{"compound": "GaAs", "method": "PET-MAD-S 1.6 (machine-learned potential)", "Vickers hardness predicted by an empirical model [GPa]": 6.156, "polycrystalline longitudinal sound velocity [km s⁻¹]": 4.718, "polycrystalline shear wave velocity [km s⁻¹]": 2.784, "Debye characteristic temperature from elastic data [K]": 323.7, "measured": "Vickers hardness 7.5 GPa (sphalerite, 50 g load), longitudinal speed of sound 5.24 km/s, transverse speed of sound 3.35 km/s (300 K), Debye temperature 344 K (0 K)"}